Calculated properties

## Ag4TeS4 [I4/m]
r2SCAN results
hyperbolic bandwidth: 0.19 eV
average interband contribution to Im(ε) in the 800–2500 nm range: 7.7

## HfTaN (hafnium tantalum nitride) [C2/m]
r2SCAN results
average Bader volume of Hf: 13.6 Å3
average Bader volume of Ta: 18.3 Å3
average Bader volume of N: 10.8 Å3

## Mg-Ag-Al compound Mg3Ag4Al [R-3m]
r2SCAN results
remark: metallic, and in good metals electrons carry most of the heat
ratio of bulk to shear moduli (K/G): 2.26
speed of longitudinal sound waves: 4.49 km s⁻¹
shear wave velocity: 2.37 km s⁻¹
average sound velocity: 2.65 km s⁻¹
Debye characteristic temperature: 304 K
minimum lattice contribution to the thermal conductivity: 0.76 W/(m K)

## SrCeVO4 (strontium cerium vanadium oxide) [I4mm]
HSE06 results
calculated lowest direct bandgap: 1.90 eV

## Mg2AuAlSe4 (magnesium gold aluminum selenide) [I-42m]
r2SCAN+rVV10 results
Au 5d PDOS per atom integrated over occupied states: 9.8
centre of gravity of the occupied Au 5d states with respect to the top of the valence band: -2.45 eV
Al 3p PDOS per atom integrated over occupied states: 1.7
Se 4p PDOS per atom integrated over occupied states: 5.0
centre of gravity of the occupied Se 4p states with respect to the top of the valence band: -2.70 eV

## RbAcCr2O8 (rubidium actinium chromium oxide) [P-3m1]
r2SCAN results
electric field gradient Vzz at Rb: -2.77 ×10²¹ V/m²
asymmetry parameter of the electric field gradient at Rb: 0.00
absolute value of the nuclear quadrupole coupling constant of rubidium: 8.93 MHz
highest Rb NQR frequency: 4.46 MHz
electric field gradient Vzz at Cr: -0.92 ×10²¹ V/m²
asymmetry parameter of the electric field gradient at Cr: 0.00

## LaMnRhP2 (lanthanum manganese rhodium phosphide) [I-4m2]
r2SCAN results
absolute value of the nuclear quadrupole coupling constant of manganese: 15.2 MHz
highest Mn NQR frequency: 4.55 MHz
electric field gradient Vzz at Rh: 4.64 ×10²¹ V/m²
asymmetry parameter of the electric field gradient at Rh: 0.20
electric field gradient Vzz at P: -3.45 ×10²¹ V/m²
asymmetry parameter of the electric field gradient at P: 0.65

## Ti4PS5 [C2/m]
r2SCAN results
real part of the dielectric function at 633 nm: 3.5
imaginary part of the dielectric function at 633 nm: 9.8

## BaMn2PN [Cmcm]
r2SCAN results
average Bader volume of Ba: 26.7 Å3
average Bader volume of Mn: 12.0 Å3
average Bader volume of P: 26.6 Å3
average Bader volume of N: 16.4 Å3

## CrMnP2 (chromium manganese phosphide) [Pmc21]
r2SCAN results
volume per atom: 14.0 Å³ per atom

## Sr2MgIr3As4 (strontium magnesium iridium arsenide) [P-4m2]
r2SCAN results
ρλ product along the least favorable axis: 32.6 ×10⁻¹⁶ Ω m²

## SrWF5 (strontium tungsten fluoride) [C2/c]
r2SCAN+U results
ΔHf: -3.23 eV/atom

## Er-Ni-In compound Er2Ni2In [Cmmm]
r2SCAN results
In 5p PDOS per atom integrated over occupied states: 2.3
normalized first moment of the occupied In 5p projected density of states about EF: -2.20 eV

## KCuTiSe3 [P21/m]
r2SCAN results
valence-band separation Ev1 − Ev2: 0.18 eV

## CsK3ZnSb2 (cesium potassium zinc antimonide) [P63/mmc]
r2SCAN+rVV10 results
calculated lowest direct bandgap: 1.52 eV
calculated electronic band gap Eg with SOC included: 1.38 eV

## BaYCuO3 [Cmcm]
r2SCAN shifted to the HSE06 gap results
lowest photon energy with direct absorption coefficient α_dir ≥ 1 μm⁻¹: 4.56 eV
calculated energy difference ΔE (absorption onset minus band gap): 0.28 eV
lowest photon energy with direct absorption coefficient α_dir ≥ 10 μm⁻¹: 4.63 eV
optical absorption coefficient for vertical transitions at a wavelength of 589 nm: 0.00 per μm
ideal PCE at 0.5 μm absorber thickness (direct transitions only): 0.0 %